Computed values

Within rev-vdW-DF2, the reaction AlH(CH3)2* → Al(CH3)2* + H* on Al/Ir-terminated IrAl(110) (remark: this method missed its lab check; it probably has a faster way to split) is found to have an apparent activation energy relative to the gas-phase reactant of -2.55 eV. Within rev-vdW-DF2, Si$_{3}$H$_{8}$(ads) → SiH$_{3}$SiHSiH$_{3}$(ads) + H(ads) on TiSi$_{2}$(111) (C54 phase, Si termination, Cl precoverage 10.3 nm⁻²) (supercell area of 1.36 nm²) (remark: this method missed its lab check on clean surfaces' barriers; the layer has a lower arrangement that the search missed; the surface itself rearranges; counts from the reactant's rearranged layer; the top may be too high, as its layer is in a higher form than the reactant's; may include a further rebuilding of the surface) is found to have an apparent activation energy relative to the gas-phase reactant of 1.58 eV.